DFT results

## gallium nitride (GaN), nearest-neighbor Mn$_\text{Ga}$–V$_\text{N}$ pair, charge 0, spin 5/2, about Cs symmetry, nucleus: Ga with 4 N at 1.91 to 1.96 Å, 3.19 Å from the atom with the most spin, mean of 2 alike
DD-PBE0 on HSE06 geometries results
nuclear quadrupole coupling constant (NQCC) of gallium-69: -9.48 MHz
∫(ρ↑ − ρ↓) dV over the atom's Voronoi cell: 0.010 electrons